First-principles data

With DFT-PBEsol, we obtain for K5AgO2S (No. 123) (remark: doubtful) a hole mass (harmonic mean over directions) of 2.158 m_e.
With mBEEF, we obtain for NaAsSe2 (No. 166) (remark: doubtful) a hole mass (harmonic mean over directions) of 0.788 m_e.
With HSE06+D3(BJ), we obtain for Sb2Sc2SeS3Te2 (Cm) a hole mass (harmonic mean over directions) of 0.382 m_e and an energy of mixing from SbScSe2Te and SbScS2Te in the Cm structure of 19.47 meV/atom.
With hybrid DFT (HSE06), we obtain for MgZnGeO4 (No. 74) (remark: doubtful) a hole mass (harmonic mean over directions) of 1.349 m_e.
With DFT (r2SCAN), we obtain for CdBe3S3Se (No. 25) a hole mass (harmonic mean over directions) of 0.535 m_e.
Calculations on Cd3ZnSe3Te (No. 8) with MGGAC yield a hole mass (harmonic mean over directions) of 0.413 m_e.
With rVV10, we obtain for HfS2BrCl (No. 1) a hole mass (harmonic mean over directions) of 1.741 m_e, a shear modulus (Hill average) of 13.97 GPa, a Young's modulus (Hill average) of 35.40 GPa, a highest zone-centre vibration of the computed cell of 512.5 cm⁻¹, an energy of mixing from HfS2Br2 and HfS2Cl2 in the P-1 structure of 5.309 meV/atom and a Poisson's ratio (Hill average) of 0.267.
With EV93, we obtain for ZrGe2C3 (No. 44) a hole mass (harmonic mean over directions) of 0.686 m_e.
With MGGAC, we obtain for Al3AsSb2 (No. 156) a hole mass (harmonic mean over directions) of 0.289 m_e.
Calculations on LiCuHgSiS4 (No. 82) with DFT (r2SCAN) (remark: doubtful) yield a hole mass (harmonic mean over directions) of 3.470 m_e.
With TASK, we obtain for the potassium calcium lead bromide K2CaPbBr6 (No. 146) a hole mass (harmonic mean over directions) of 2.930 m_e.
With DFT (r2SCAN), we obtain for InB4P4Sb (No. 82) a hole mass (harmonic mean over directions) of 0.411 m_e, a shear modulus (Hill average) of 103.6 GPa, a Young's modulus (Hill average) of 244.1 GPa, an elastic constant C11 of 244.6 GPa and an elastic constant C12 of 54.97 GPa.
Calculations on SrCdF4 (Cmc21) with DFT-PBEsol (remark: doubtful) yield a hole mass (harmonic mean over directions) of 3.576 m_e.
Calculations on NaPt2Te3 (R-3m) with TASK yield a hole mass (harmonic mean over directions) of 0.437 m_e.
With optB86b-vdW, we obtain for Mg2Al2S3Te2 (No. 164) a hole mass (harmonic mean over directions) of 0.346 m_e, a shear modulus (Hill average) of 21.09 GPa, a Young's modulus (Hill average) of 52.87 GPa, an elastic constant C11 of 87.85 GPa and an elastic constant C12 of 29.34 GPa.
Calculations on the calcium zinc oxide CaZn2O3 (No. 186) with DFT-PBEsol yield a hole mass (harmonic mean over directions) of 1.030 m_e, a shear modulus (Hill average) of 22.83 GPa, a Young's modulus (Hill average) of 64.12 GPa, an elastic constant C11 of 155.7 GPa and an elastic constant C12 of 89.80 GPa.
With DFT-PBEsol, we obtain for InAl2P2N (I-4m2) a hole mass (harmonic mean over directions) of 0.180 m_e, a shear modulus (Hill average) of 44.02 GPa, a Young's modulus (Hill average) of 114.8 GPa, an elastic constant C11 of 176.8 GPa and an elastic constant C12 of 69.16 GPa.
With DFT (r2SCAN), we obtain for InSiO3 (P-31m) a hole mass (harmonic mean over directions) of 1.024 m_e and a highest zone-centre vibration of the computed cell of 882.0 cm⁻¹.
With DFT-PBEsol, we obtain for CdZn5S4Te2 (No. 8) (remark: doubtful) a hole mass (harmonic mean over directions) of 0.341 m_e.
Calculations on the magnesium tin sulfide MgSnS2 (No. 156) with DFT (r2SCAN) yield a hole mass (harmonic mean over directions) of 0.764 m_e.
Calculations on Ba2GeO4 (No. 70) with DFT (r2SCAN) yield a hole mass (harmonic mean over directions) of 2.102 m_e.
With DFT (r2SCAN), we obtain for the gold vanadium oxide AuVO3 (No. 148) a hole mass (harmonic mean over directions) of 1.681 m_e and a highest zone-centre vibration of the computed cell of 781.2 cm⁻¹.
With rVV10, we obtain for ZrTeS4 (P2/m) (remark: doubtful) a hole mass (harmonic mean over directions) of 0.215 m_e.
Calculations on Cs2Pb2Cl5Br (No. 38) with r2SCAN+SOC yield a hole mass (harmonic mean over directions) of 0.233 m_e.